Simulation summary

DFT-r2SCAN run on amorphous InGaZnO4, Zn atom (bonded to 4 O; 3.51 Å from the defect) at an O vacancy (charge +2; the missing O was bonded to 1 Ga and 2 Zn; nearest metals Zn at 2.2 Å, Ga at 2.5 Å, Zn at 2.8 Å, Ga at 3.1 Å and Ga at 3.5 Å) (remark: not checked against measurements; a learned potential made the glass; without the cell's charged background, about 0.2 eV higher per unit of positive charge; with the core hole its sign may differ) finished: initial-state Zn 1s core-level binding energy shift relative to the Zn average in the defect-free film = 0.42 eV, ΔEB(Zn 1s, initial state) with respect to the same site in the defect-free cell = 0.53 eV